Computed values

the gas-phase addition MoO2(acac)2 + SiH4 → MoH(O)(SiH3O)(acac)2 (acac: acetylacetonate) was studied in ωB97X-D3(BJ), where its Hirshfeld charge on the Mo in the first reactant equals 0.93 e, its Si-H distance (reacting bond in the second reactant) equals 1.48 Å, its Si-H Mayer bond order (reacting bond in the second reactant) equals 0.96 and its Hirshfeld charge on the Si in the second reactant equals 0.29 e.
the decomposition of adsorbed Mo(NH₂)(CO)₃ to adsorbed Mo(CO)₃ and NH₂ over the Mo/N-terminated (001) surface of β-Mo₂N was studied in r2SCAN+rVV10//rev-vdW-DF2 (remark: this method puts whole depositions too far uphill), where its reaction energy (each species adsorbed separately) equals 0.15 eV.
Within r2SCAN molecular dynamics, one impact of a neutral 5 eV Cl atom on uncovered W(110) substrate (normal incidence, aimed 0.1 Å from the topmost W atom, impact parameters 0.10 Å to top-layer W and 1.48 Å to W lying 2.1 Å below the top, slab temperature 0 K, depth measured from the topmost host atom (negative above it)) (remark: one trajectory, not a mean) is found to have a kinetic energy of the slab (at 62.2 fs) of 1.66 eV and a kinetic energy of the slab (at 106.9 fs) of 0.83 eV.
The initial uptake of RuO4 after the inhibitor (dimethylamino)trimethylsilane (100 Pa; a full layer wherever it stays) on clean TiN(100) versus amorphous SiO₂ with a surface OH density of 4.1 per nm² (precursor pressure at the surface 10 Pa) was studied in transition-state theory on optB88-vdW//r2SCAN+rVV10 (no better than guessing on published processes) (remark: r2SCAN+rVV10 missed its lab check on sticking probabilities; first steps on ideal surfaces, not a film's selectivity; one patch of a glass that a learned potential made; the slab has a lower form; this approach missed its lab check on selectivity; uptake on SiO2 may be too high; uptake on TiN(100) may be too high), where its log10 of the uptake rate on TiN(100) over that on SiO2 (150 °C) equals 12.8 and its log10 of the uptake rate on TiN(100) over that on SiO2 (250 °C) equals 11.5.
the gas-phase reaction TeH(OEt) → TeH + OEt was studied in ωB97M-V//PBE0-D3(BJ) (remark: not checked against measurements; spin-orbit coupling is treated only roughly), where its bond dissociation enthalpy at 298 K equals 192.7 kJ/mol, its Gibbs energy of reaction at 298 K and 1 bar equals 147 kJ/mol, its Gibbs energy of reaction at 500 K and 1 bar equals 115 kJ/mol and its Gibbs energy of reaction at 700 K and 1 bar equals 84 kJ/mol.
Within PBEsol ΔSCF on r2SCAN+rVV10 geometries, a Si atom (bonded to 3 Cl and Si, and to O of the surface) of intact adsorbed Si2Cl6 on amorphous Al2O3 with 7.2 OH per nm² (coverage 0.90 per nm²) (remark: not checked against measurements; one small patch, and a learned potential made the glass; the surface is metastable, as it has a lower form; a bond of the surface opens) is found to have a core-level Si 2p3/2 binding-energy shift (relative to Si bonded to 3 Cl and Si in gaseous Si2Cl6) of -1.36 eV.
Within r2SCAN + Boltzmann transport with a constant mean free path, LuNi₄B (P6/mmm, #191) (crystal structure from r2SCAN) (remark: not checked against measurements) is found to have a transverse orbital magnetoresistance Δρ/ρ (averaged over three axes, with field times mean free path at 100 T nm) of 3.0 %, a transverse orbital magnetoresistance Δρ/ρ (averaged over three axes, with field times mean free path at 1000 T nm) of 58 %, a longitudinal orbital magnetoresistance Δρ/ρ (averaged over three axes, with field times mean free path at 100 T nm) of 1.7 % and a longitudinal orbital magnetoresistance Δρ/ρ (averaged over three axes, with field times mean free path at 1000 T nm) of 28 %.
an isolated Ru adatom on a pseudomorphic Ir monolayer on Cu(111) was studied in RPBE (remark: the same calculation in r2SCAN+rVV10 missed its lab check on metal adatoms; functionals disagree on its spin; the added element's arrangement is assumed), where its adsorption energy from the free atom (negative if bound) equals -4.515 eV.
Within ωB97M-V//ωB97X-D3(BJ), gaseous NEtMe⁺ (rearranged, cation of: ethylmethylaminyl radical) is found to have a ground-state spin multiplicity of 1.
Within rev-vdW-DF2, SiH adsorbed on Co(0001) is found to have a shortest bond from adsorbate Si to surface Co of 2.23 Å and a Si-H bond length within the adsorbate of 1.50 Å.
the gas-phase ion-pair formation e⁻ + ZrCp2 → ZrCp⁺ + Cp⁻ + e⁻ was studied in ωB97M-V//ωB97X-D3(BJ) (remark: not checked against measurements), where its thermochemical threshold energy at 0 K equals 8.49 eV.
Within PBEsol, C (Fd-3m) (in compression along [100], other stresses relaxed) is found to have a true compressive stress (at 0.8% compressive strain) of 8.35 GPa, a true compressive stress (at 2% compressive strain) of 21.0 GPa, a true compressive stress (at 4% compressive strain) of 42.4 GPa, a true compressive stress (at 6% compressive strain) of 63.9 GPa, a true compressive stress (at 8% compressive strain) of 85.4 GPa and a true compressive stress (at 10% compressive strain) of 106.8 GPa.
PF₃ on Ni-terminated δ-Ni₂Si(100), axes b < a < c was studied in optB88-vdW//rev-vdW-DF2 (remark: the same calculation in rev-vdW-DF2 missed its lab check on binding energies), where its harmonic free energy of adsorption at 10 Pa (200 °C) equals -0.36 eV, its harmonic free energy of adsorption at 10 Pa (300 °C) equals -0.11 eV and its harmonic free energy of adsorption at 10 Pa (400 °C) equals 0.13 eV.
interstitial hydrogen near the interface between amorphous Al₂O₃ and the underlying amorphous InGaZnO₄ (host a-Al₂O₃, depth from interface 2: 5.2 Å, bonded neighbors: 1 O at q = +1, 3 Al at q = -1) was studied in HSE06 (remark: one site in one model; shallow levels aren't counted), where its stable charge across the gap of amorphous InGaZnO4 equals 1 e.
Within r2SCAN+rVV10, a surface Co atom (bonded to 6 Si, and to C of the adsorbate; 0.5 Å below the adsorbate-free surface's top heavy atom) beside reacted CF2 (split into CF (on Co and Si) and F (on Si)) on clean Si-Co-Si trilayer-terminated CoSi₂(111) (0.91 nm⁻² coverage) (remark: other products may be lower) is found to have a shortest bond length Co-Si of 2.29 Å, a longest bond length Co-Si of 2.36 Å and a bond length Co-C (to the adsorbate) of 1.96 Å.
Within DD-r2SCAN, cobalt substituting for gallium in IGZO (P2/m, #10) (cation-ordered structure, total magnetic moment 4 μB for q = 0 and 3 μB for q = -1) (remark: such values missed their lab check) is found to have a relaxation energy (charge 0, from the geometry of charge -1) of 1.12 eV, a Huang Rhys factor (charge 0, from the geometry of charge -1) of 26, an effective phonon energy (charge 0, along the 0/-1 configuration coordinate) of 38 meV, a relaxation energy (charge -1, from the geometry of charge 0) of 1.12 eV, a Huang Rhys factor (charge -1, from the geometry of charge 0) of 28 and an effective phonon energy (charge -1, along the 0/-1 configuration coordinate) of 35 meV.